{"formula": "interstitial O at the coincidence interface of Al3Sc(111) with Si-terminated 3C-SiC(111)", "case": "one solute atom per 1.16 nm², matched at 4:13 surface cells, rotated by 13.9°, SiC strained by 4.1% and 4.1%", "xc": "r²SCAN", "remark": "this method missed its lab check; an idealized interface, with no sites tried inside the SiC; the conductor would break within itself first", "Rice-Wang ΔW_sep per solute, solute retained on the cleaved Al3Sc surface (< 0 embrittling) [eV]": -0.10, "ΔW_sep/A, solute on the Al3Sc fracture surface [J/m^2]": -0.01}
{"formula": "bare W(110) surface", "case": "reaction C5H13O2Si* + H2O → C5H14O3Si + H* at a full inhibitor layer of trimethoxy(propyl)silane (bound by Si(nPr)(OMe)3 → SiC5H13O2* + CH2O* + ½ H2; 2.0 per nm²), cell footprint 1.48 nm²", "xc": "rev-vdW-DF2//r2SCAN+rVV10", "remark": "r2SCAN+rVV10 missed its lab check on layers' densities and losses; a lower path may exist; other bonds change too; the reference surface relaxed to a lower form", "activation barrier from the adsorbed state [eV]": 1.20, "saddle-point energy relative to the isolated reactants [eV]": 0.90}
{"formula": "CpH adsorbed on Al-terminated γ-TiAl(110)", "xc": "rev-vdW-DF2", "change in zero-point energy upon adsorption [eV]": 0.01, "net Bader charge of the adsorbate [e]": -0.73, "adsorption-induced work function change at a coverage of one adsorbate per 1.37 nm² [eV]": -0.25, "wavenumber of the stiffest harmonic adsorbate mode [cm⁻¹]": 3118}
{"formula": "a single N adatom on monolayer MoS2", "xc": "HSE06+D3(BJ)//r2SCAN+rVV10", "remark": "not checked against measurements; the adatom is metastable, as it's lower once it enters or rearranges the surface", "adsorption energy referenced to the isolated gas-phase atom (negative if bound) [eV]": -1.051}
{"formula": "Si(110) with a single hydrogen atom chemisorbed on each first-layer silicon atom", "case": "etch step (*Si)(*SiH)2Si(OH) + H2O(g) → (*SiH)2Si(OH)2 + *SiH (H2O breaking the Si-Si back bond), computational cell spanning 1.25 nm² in the surface plane", "xc": "HSE06-D3(BJ)//r2SCAN+rVV10", "remark": "r2SCAN+rVV10 missed its lab check on barriers", "activation energy from the adsorbed state [eV]": 1.48, "ΔE_TS vs. isolated reactants [eV]": 1.11, "E_a,rev [eV]": 1.44}
{"formula": "Mo2N", "sg": "I41/amd", "case": "W migration by the interstitial mechanism", "xc": "PBEsol on r2SCAN geometries", "remark": "not checked against measurements; the host's order may not be its lowest; the perfect host can distort, which makes this less sure; a lower, rearranged form of the interstitial may be missing", "energy of the true interstitial relative to the lowest-energy configuration, in which it occupies a host site [eV]": 0.30}
{"formula": "monoclinic hafnium dioxide", "sg": "P21/c", "case": "Ta at an interstitial site, charge +2, spin 1/2, about C1 symmetry, nucleus: O with 4 Hf at 2.13 to 2.25 Å, 3.37 Å from the atom with the most spin", "xc": "DD-PBE0 on HSE06 geometries", "¹⁷O isotropic hyperfine coupling constant [MHz]": -10.8, "anisotropic ¹⁷O hyperfine coupling constant b (A∥ = a + 2b) [MHz]": -2.57, "¹⁷O quadrupole coupling constant [MHz]": -0.92, "net unpaired spin inside the atomic Voronoi polyhedron [electrons]": 0.036}
{"formula": "(0001)-oriented α-Al2O3 with its surface hydroxylated to 15.3 bridging OH per nm²", "case": "S atom (in C2H5S; bonded to C, and to Al of the surface; accepting 2 H bonds from O) of the adsorbed product of the step OH* + EtSH → SEt* + H2O, at a coverage of 0.73/nm²", "xc": "PBEsol ΔSCF on r2SCAN+rVV10 geometries", "remark": "not checked against measurements; the product may have lower forms", "S 2p3/2 XPS chemical shift with respect to gaseous ethanethiol (S bonded to H and C) [eV]": -3.73}
{"formula": "rhodium monosilicide", "sg": "Pnma", "case": "oxygen atoms inserted at random interstitial positions, 3.0 for every 100 atomic sites of the perfect crystal", "xc": "PBEsol", "remark": "many defects may have changed form on relaxing", "typical O–O nearest-neighbor distance [Å]": 5.37, "typical d_NN(O→Rh) [Å]": 2.04, "typical d_NN(O→Si) [Å]": 1.74, "typical Rh–Rh nearest-neighbor distance [Å]": 2.83, "typical d_NN(Rh→Si) [Å]": 2.38, "typical Si–Si nearest-neighbor distance [Å]": 2.67}
{"formula": "oxygen vacancy with incorporated hydrogen near the interface of amorphous SiO2 on amorphous InGaZnO4, model 2", "case": "distance from interface 1 into the amorphous SiO2: 0.4 Å", "xc": "HSE06", "remark": "one site in one model; shallow levels aren't counted; the passivant doesn't stay bonded at the defect; includes a wider rearrangement of the stack; its depth differs with its charge", "energetically favored charge state with the Fermi level at the top of the valence band of amorphous InGaZnO4 [e]": 3, "stable charge state at the CBM of amorphous InGaZnO4 [e]": 1}
{"formula": "free-standing (100) slab of antipolar orthorhombic (Pbca) Hf0.5Zr0.5O2 with 8 cation layers", "case": "Miller indices referred to a 10.0 × 5.2 × 5.1 Å cell, alternating Hf and Zr planes, clean surface", "xc": "r2SCAN+rVV10", "remark": "not checked against measurements", "CN_eff (cation layer 1 from the surface, two-face average)": 5.4, "CN_eff (cation layer 2 from the surface, two-face average)": 6.8, "CN_eff (cation layer 3 from the surface, two-face average)": 6.9, "CN_eff (cation layer 4 from the surface, two-face average)": 6.9}
{"formula": "AlH2(N(CH3)3) adsorbed on Co(0001)", "xc": "RPBE//rev-vdW-DF2", "remark": "the same calculation in rev-vdW-DF2 missed its lab check", "formation energy referenced to solid Al and gas-phase CH4, NH3 and H2 [eV]": 1.94}
{"formula": "3C-carborundum", "case": "Ba atom occupying a Si lattice site, q = +2, S = 4/2, without phonon–carrier scattering, n_def = 1×10²⁰ cm⁻³", "xc": "r2SCAN + T-matrix and Boltzmann transport", "remark": "this method missed its lab check on dopants that give free carriers; the defect's scattering is probably a little low; leaves out scattering by the defect's spin or reorientation", "mode-averaged phonon-defect scattering rate at ν = 2 THz [ns⁻¹]": 5.3, "mode-averaged phonon-defect scattering rate at ν = 3 THz [ns⁻¹]": 920, "mode-averaged phonon-defect scattering rate at ν = 4 THz [ns⁻¹]": 91, "mode-averaged phonon-defect scattering rate at ν = 6 THz [ns⁻¹]": 50, "mode-averaged phonon-defect scattering rate at ν = 8 THz [ns⁻¹]": 120, "mode-averaged phonon-defect scattering rate at ν = 12 THz [ns⁻¹]": 110}
{"formula": "adsorbed Ca atom on Ca/Si-terminated CaSi(001) (CrB structure)", "case": "bulk-terminated surface", "xc": "PBEsol + transition-state theory with r2SCAN vibrations", "remark": "the same calculation in r2SCAN missed its lab check on pure metals' adatoms; this ideal face wouldn't be stable in equilibrium", "log10 of the surface-defect hopping diffusivity in cm²/s at 300 °C, transverse to [100]": -9.5, "log₁₀ δD (surface mass transport, cm³/s, 100 °C, across [100], stoichiometric)": -28.7, "log₁₀ δD (surface mass transport, cm³/s, 300 °C, across [100], stoichiometric)": -22.2, "log₁₀ δD (surface mass transport, cm³/s, 400 °C, across [100], stoichiometric)": -20.4}
{"formula": "low quartz (silicon dioxide)", "case": "H at an interstitial site complexed with a P atom occupying a Si lattice site, defect charge -1, electron spin 1/2, point symmetry ~C1", "xc": "PBEsol on HSE06 geometries", "remark": "this charge is never the stable one", "total spin population on the H atoms [electrons]": 0.13, "total spin population on the O atoms [electrons]": 0.36, "total spin population on the P atoms [electrons]": 0.47, "total spin population on the Si atoms [electrons]": 0.03}
{"formula": "two-atom system of uncharged Na and Ti in free space", "case": "for the lowest-energy unrestricted determinant found", "xc": "scalar-relativistic CCSD(T)", "remark": "unlike r2SCAN's", "excess of α over β electrons at an interatomic distance of 1 Å": 1}
{"formula": "δ′-LiAl3", "sg": "Pm-3m", "case": "at the r2SCAN equilibrium geometry", "xc": "HSE06", "Sharvin conductance per unit area through the (001) plane [×10¹⁵ S/m²]": 0.903, "Sharvin conductance per unit area through the (110) plane [×10¹⁵ S/m²]": 0.915, "Sharvin conductance per unit area through the (111) plane [×10¹⁵ S/m²]": 0.889}
{"formula": "an N vacancy near the interface of Si4O5N2 on Si(001)", "case": "2.1 Å into the amorphous Si4O5N2 from interface 1, at a site bonded to 3 Si", "xc": "TASK", "remark": "one site in one model; shallow levels aren't counted; the defect moves or rebonds away from this site; includes a wider rearrangement of the stack", "q(E_F = E_VBM), Si [e]": 1, "q(E_F = E_C), Si [e]": -1}
{"formula": "unsupported 5-cation-layer ZrO2 (101) slab cleaved from the tetragonal P42/nmc phase", "case": "top and bottom surfaces each with 3 NH3 added per 45 Å², Miller indices of the 3.6 × 3.6 × 5.2 Å cell", "xc": "r2SCAN+rVV10", "remark": "not checked against measurements; it may have no barrier to the lower form; sensitive to the arrangement of H; only metastable; the k-mesh can miss a band edge", "average ionization potential of the two surfaces [eV]": 4.59, "E_vac − E_CBM averaged over both faces [eV]": 0.68, "calculated band gap (counting any surface states) [eV]": 3.91}
{"formula": "wurtzite Al0.67Sc0.33N with Lu on 12.5% of the cation sites", "case": "stress-free, one quasi-random Al26Sc16Lu6N48 cell, single domain", "xc": "r2SCAN+rVV10", "remark": "not checked against measurements", "piezoelectric modulus e33 [C/m²]": 2.98, "piezoelectric modulus e31 [C/m²]": -0.82, "piezoelectric modulus e15 [C/m²]": -0.20, "e31,eff of a substrate-clamped thin film [C/m²]": -3.15}
{"formula": "the gas-phase dissociative electron attachment e⁻ + Sn(NEtMe)2 → Sn(NEtMe)⁻ + NEtMe", "xc": "ωB97M-V//ωB97X-D3(BJ)", "remark": "not checked against measurements", "thermochemical onset at 0 K [eV]": 1.89}
{"formula": "interstitial H in a non-crystalline In-Ga-Zn mixed oxide (In:Ga:Zn = 3:1:2 by moles of metal)", "case": "realization no. 1 of the 168-atom cell", "xc": "HISS", "remark": "a learned potential made the glass; the activation energy is too high, to judge by measurements", "effective long-range hopping barrier with the deepest site as energy zero, charge +1 [eV]": 1.08}
{"formula": "Rh2Si", "sg": "Pnma", "case": "Si vacancy", "xc": "r²SCAN", "remark": "not checked against measurements; a lower path may exist", "migration volume ΔV_m along [001] [Å^3]": 7.5, "effective attempt frequency from the Vineyard formula, c direction [THz]": 13, "absolute value of the imaginary vibrational frequency at the transition state for the jump along the c axis [THz]": 6.4}
{"formula": "amorphous In-Ga oxide (In:Ga = 1:1)", "case": "O atom (bonded to 1 In and 2 Ga; to 2 In and 1 Ga without the defect; 3.49 Å from the defect) at interstitial H (charge -1; as H on metal; nearest metals Ga at 1.5 Å, In at 1.9 Å, In at 3.1 Å, Ga at 3.2 Å and Ga at 3.2 Å)", "xc": "HSE06 on r2SCAN geometries", "remark": "such values missed their lab check; a learned potential made the glass; usually not the lowest form at this charge", "¹⁷O NMR quadrupolar coupling parameter C_Q [MHz]": 5.39}
{"formula": "SiGe (space group F-43m) doped with 3.7×10²⁰ cm⁻³ N occupying 1.56% of the Si sublattice", "case": "ordered alloy, periodic dopants in charge state q = 0, undoped lattice parameters from r2SCAN, w/o SOC", "xc": "TASK on r2SCAN geometries", "remark": "not checked against measurements", "energy of the lowest split conduction-band-edge level in the doped crystal relative to the undoped edge [eV]": 0.014, "spectral weight of the lowest sublevel of the split CBM [%]": 79, "change in energy on doping of the second-lowest level arising from the conduction band edge splitting [eV]": 0.122, "unfolded spectral weight of the second-lowest component of the split conduction band minimum [%]": 14}
{"formula": "hydrogen atom transfer from adsorbed cyclo[CH2CH2CHCHCH] to the Al/Co-terminated CoAl(110) surface to leave adsorbed cyclopentadiene", "xc": "optB88-vdW//rev-vdW-DF2", "remark": "not checked against measurements", "reaction energy at infinite separation of the adsorbed species [eV]": -0.61}
{"formula": "Ge(100)-(2×1) saturated with coadsorbed OH and H (one of each per dimer, OH in a same-side arrangement along the row)", "case": "etch step (*Ge)2(*GeH)Ge(OH) + HCl(g) → (*Ge)2(*GeH)GeCl + H2O(g) (HCl replacing OH), at the Ge that starts bonded to O at 1.80, Ge at 2.44, Ge at 2.45 and Ge at 2.52 Å, whose 1.80 Å bond breaks, 1.28 nm² cell", "xc": "HSE06-D3(BJ)//r2SCAN+rVV10 with a ωB97M-V cluster correction", "remark": "r2SCAN+rVV10 missed its lab check on barriers; a higher saddle may lie on the way; the saddle covers only a later part of the step; the saddle covers only part of the step", "reverse activation barrier with respect to the adsorbed final state [eV]": 0.71}
{"formula": "amorphous Si3N4 film surface with NH2 and NH site densities of 4.3 and 4.3 nm⁻², respectively", "case": "reaction N-H* + Ru(cymene)(chd) → N-Ru(cymene)(chd·H)* (Ru(cymene)(chd) = (1,3-cyclohexadiene)(p-cymene)ruthenium) at a full inhibitor layer of acetylacetone (enol) (bound by Hacac + NH2* → C5H7O2* + NH3; 3.4 per nm²), less one molecule per cell,, at a gas pressure of 10 Pa, in a 1.16 nm² simulation cell", "xc": "transition-state theory on HSE06-D3(BJ)//r2SCAN+rVV10", "remark": "not checked against measurements; a higher saddle may lie on the way; a spectator ligand has slipped on or left its metal; crowded by its periodic images; from a constrained structure, not a true saddle; its edge-sharing tetrahedra may be unusually reactive; one patch of a glass that a learned potential made; the slab has a lower form; with estimated vibrations", "log10 of the rate constant from the adsorbed state in s⁻¹ at 250 °C": -32.2}
{"formula": "PdLi2", "sg": "P6/mmm", "xc": "TASK", "remark": "not checked against measurements; the lattice has imaginary phonons at 295 K in one or more functionals", "Sharvin conductance per unit area through the (0001) plane [×10¹⁵ S/m²]": 0.828, "Sharvin conductance per unit area through the (10-10) plane [×10¹⁵ S/m²]": 0.402, "Sharvin conductance per unit area through the (11-20) plane [×10¹⁵ S/m²]": 0.388, "Sharvin conductance per unit area through the (10-11) plane [×10¹⁵ S/m²]": 0.713, "ballistic conductance per area, mean over all planes [×10¹⁵ S/m²]": 0.581}
{"formula": "amorphous InGaZnO4 of low density (4.75 g/cm³)", "case": "O atom (bonded to 1 Ga and 2 Zn; 3.89 Å from the defect) at interstitial H (charge -1; as a hydroxyl; nearest metals Ga at 2.4 Å, Ga at 2.5 Å, Zn at 2.5 Å, Zn at 3.2 Å and In at 3.4 Å)", "xc": "HSE06 on r2SCAN geometries", "remark": "such values missed their lab check; a learned potential made the glass; metals trap two of the electrons, and in HSE06 such forms are almost never as stable as charge +1; includes a lasting rearrangement of the glass; the sign means little, as η is near 1", "¹⁷O NMR quadrupolar coupling parameter C_Q [MHz]": 3.86}
{"formula": "S occupying a Ni site at the coincidence-site-lattice Σ9 (221)[1-10] symmetric tilt boundary in CsCl-type NiAl", "case": "area per solute atom of 0.74 nm²", "xc": "PBEsol", "remark": "not checked against measurements; the cut leaves faces that lie above the crystal's plain ones", "solute-induced change in the work of separation per solute atom in the Rice-Wang model, lowest-energy site on either fracture surface (negative = embrittling) [eV]": -3.13}
{"formula": "gaseous InMe(PH3)⁺", "case": "doublet, cation of: methyl(phosphine)indium", "xc": "ωB97X-D3(BJ)", "In–C distance [Å]": 2.186, "In–P distance [Å]": 2.776, "bond angle ∠(C–In–P) [degrees]": 107}